Calculated properties

WNbCN (Pmm2), Zr incorporated on the W sublattice (Zr_W), 1 in every 8, with -4.5% equibiaxial strain parallel to (010) in the ordered crystal's frame
functional: r2SCAN
substitutional energy: -0.60 eV

Zr₃PbO₄F₆ (Fm3̄m), neutral O self-interstitial (Oᵢ), 28-atom simulation cell
functional: PBEsol
maximum change in position of a host atom: 0.162 Å

monoclinic NiNaO₂ (100), thickness t = 7.5 Å
functional: HSE03
largest atomic spin magnetic moment: 0.911 μ_B

CoHf, (110) thin film, approx. thickness 9 Å, Ga instead of the outermost Hf
functional: PBEsol
vacuum work function: 4.66 eV

WMo2S3Se3 (Cm), sheet, 1 layer
functional: PET-OMat-S (machine-learned potential)
remark: doubtful: it includes the strain energy of another functional's geometry
formation energy from the elements: -0.76 eV per atom

VTiHf₂O₈ (P2/m), neutral antisite vanadium on the Hf sublattice, 24-atom simulation cell
functional: r2SCAN
electronic DOS in a window of about ±0.4 eV centered on the Fermi energy: 0.170 states/eV per atom
spin polarization near the Fermi level: 99.79 %
M_tot per cell: 3 μ_B
largest atomic spin magnetic moment: 0.869 μ_B

MnP-type ZrTe
functional: PBEsol
computed band gap: 0.00 eV

alpha-cristobalite-like CO₂ (001), thickness t = 7.0 Å
functional: HSE06
electron affinity: 3.04 eV

Hf₂LaKO₆ (100) (Imm2), thickness t = 8.8 Å
functional: r2SCAN
remark: doubtful: it includes the strain energy of another functional's geometry
surface energy γ: 1.38 J m⁻²

Zn₅CdS₃Se₃ (P3m1)
functional: MACE-MPA-0 (machine-learned potential)
formation energy from the elements: -0.72 eV per atom

Ni₃ZnO₄ (R3̄m), Li incorporated on the Ni sublattice (Li_Ni), 1 of 12 replaced
functional: PBEsol
M_tot per cell: 1.015 μ_B
largest atomic spin magnetic moment: 1.322 μ_B

SnHfO₄ (010) (Pnc2), thickness t = 7.3 Å
functional: vdW-DF-C09
electron affinity: 5.30 eV

Nb3Mo4 (C2/m), (110) surface, 9.2 Å film
functional: PBEsol
vacuum work function: 3.85 eV

shandite-type Sn₂Ni₃S₂ (R3̄m)
functional: PBE
remark: doubtful
electronic DOS in a window of about ±0.4 eV centered on the Fermi energy: 0.472 states/eV per atom

Al₂NP (112̄0) (R3m), thickness t = 3.4 Å
functional: HSE06
computed minimum direct band gap: 3.772 eV

CuTa (112̄0) (R3̄m), thickness t = 6.9 Å
functional: RPBE
vacuum work function: 3.52 eV